Calculated properties

hydroxylated α-cristobalite SiO2(101) (single silanols, 4.9 OH/nm²), band of the antisymmetric deformation of CH3 bonded to Al (4 modes per cell) at the reacting site after the step Hf-O-H* + AlMe3 → Hf-O-AlMe2* + CH4 (earlier: HfCl4 binds at O-H and loses Cl as HCl, then H2O replaces the grafted group's Cl with OH, releasing HCl (three times)), cell covering 1.6 square nanometres by r2SCAN+rVV10 (remark: not checked against measurements; the product may have lower forms) → infrared intensity (per cell, field normal to the surface) 0.7 km/mol
β-Si3N4(0001) with 6.0 NH2 and 6.0 NH per nm², band of the twist of NH2 bonded to Hf and Si (mixed with the rock of NH2 bonded to Hf and Si; the lower in wavenumber of 2 such; one mode per cell) at the reacting site after the step N-H* + N-HfCl3* → (N)2HfCl2* + HCl (earlier: HfCl4 binds at N-H and loses Cl as HCl), 1.5 nm² cell by r2SCAN+rVV10 (remark: not checked against measurements; the product may have lower forms) → infrared intensity (per cell, field normal to the surface) 0.7 km/mol
Si(001)-(2×1) surface terminated with hydrogen except at the reaction site, band of the rock of SiH3 bonded to Si (2 modes per cell) at the reacting site after the step Si2H6(g) → SiH3* + SiH3* (at the two atoms of one dimer (bare Si and bare Ge)), cell covering 2.4 square nanometres by rev-vdW-DF2 (remark: not checked against measurements; the product may have lower forms) → infrared intensity (per cell, field normal to the surface) 1.3 km/mol
hydroxylated (001) surface of monoclinic HfO2 with 7.6 bridging OH groups per nm², band of the bend of OH bonded to two Hf (mixed with the antisymmetric Hf-O stretch of OH bonded to two Hf; symmetric Hf-O stretch of OH bonded to two Hf; the 4th highest in wavenumber of 5 such; one mode per cell) at the reacting site before the step O-H* + HfCl4 → O-HfCl3* + HCl, cell covering 1.1 square nanometres by PBEsol (remark: not checked against measurements; less sure, as it couples to atoms that were held) → infrared intensity (per cell, field normal to the surface) 1.6 km/mol
amorphous InGaZnO4 with 6.9 OH/nm², band of the antisymmetric deformation of SiH3 bonded to O (the lower in wavenumber of 2 such; one mode per cell) at the reacting site after the step O-H* + SiH3(NiPr2) → O-SiH3* + HNiPr2, cell covering 1.2 square nanometres by r2SCAN+rVV10 (remark: not checked against measurements; one small patch, and a learned potential made the glass; the product may have lower forms) → infrared intensity (per cell, field normal to the surface) 1.5 km/mol